Computed values

Formula; Case; Method; Remark; Result
OH-covered m-ZrO2(001) with 7.5 nm⁻² bridge-bonded OH, after one-for-one Br-for-OH exchange of 0.9 OH nm⁻²; reaction OH(surface) + 1/2 Br2(g) → Br(surface) + 1/2 O2(g) + 1/2 H2(g), 1.07 nm² cell; HSE06//r²SCAN+rVV10; not checked against measurements; coverage-averaged reaction energy, 0 → this coverage 2.11 eV
S-adsorbed Ir(100) (θ = 6.8 S/nm², initially adsorbate-free surface); reaction 1/2 S2(g) → S(surface), 1.18 nm² cell; rev-vdW-DF2//r²SCAN+rVV10; r2SCAN+rVV10 missed its lab check; "coverage-averaged reaction energy, 0 → this coverage -3.32 eV; mean energy of reaction for raising the coverage from 3.4 per nm² to this value -3.09 eV"
pristine GaAs(110) after adsorption of 2.2 HBr/nm²; reaction HBr(g) → HBr(surface, split or whole), 1.35 nm² cell; rev-vdW-DF2//r²SCAN+rVV10; r2SCAN+rVV10 missed its lab check on metals; "coverage-averaged reaction energy, 0 → this coverage -1.34 eV; mean energy of reaction for raising the coverage from 0.7 per nm² to this value -1.38 eV"
rearranged form of bare C54-TiSi2(001), after adsorbing 7.7 N per nm²; reaction NH3(g) → N(surface) + 3/2 H2(g), 1.57 nm² cell; r²SCAN+rVV10; "not checked against measurements; a rebuilt layer, which a real surface needn't reach"; coverage-averaged reaction energy, 0 → this coverage -0.66 eV
pristine Cu2O(111) after adsorption of 2.4 HCl/nm²; reaction HCl(g) → HCl(surface, split or whole), 1.24 nm² cell; rev-vdW-DF2//r²SCAN+rVV10; "not checked against measurements; a rebuilt layer, which a real surface needn't reach"; "coverage-averaged reaction energy, 0 → this coverage -1.84 eV; mean energy of reaction for raising the coverage from 0.8 per nm² to this value -1.70 eV"
α-Al2O3(1-102) (initially bare) after replacement of 4.1 O/nm² with 2 Br per O; reaction O(surface) + Br2(g) → 2 Br(surface) + 1/2 O2(g), 1.22 nm² cell; r²SCAN+rVV10; "not checked against measurements; a rebuilt layer, which a real surface needn't reach"; coverage-averaged reaction energy, 0 → this coverage 0.43 eV
S-adsorbed Nb(110) (θ = 3.3 S/nm², initially adsorbate-free surface); reaction S(g) → S(surface), 0.92 nm² cell; r²SCAN+rVV10; this method missed its lab check; coverage-averaged reaction energy, 0 → this coverage -6.87 eV
partially Cl-exchanged GaN(10-10) (2.0 OH per nm² replaced by Cl), originally with one OH on each top Ga and one H on each top N; reaction OH(surface) + HCl(g) → Cl(surface) + H2O(g), 0.99 nm² cell; HSE06//r²SCAN+rVV10; not checked against measurements; "coverage-averaged reaction energy, 0 → this coverage -0.53 eV; mean energy of reaction for raising the coverage from 1.0 per nm² to this value -0.51 eV"